DFT results

diffusion of the pair of substitutional Cl and a vacancy on Ni sites along the (101) twin boundary in MnP-type NiSi
functional: r2SCAN
remark: not checked against measurements; the defect's lowest form includes an antisite, and might come apart
E_seg relative to the same defect in bulk NiSi (negative = bound): -2.52 eV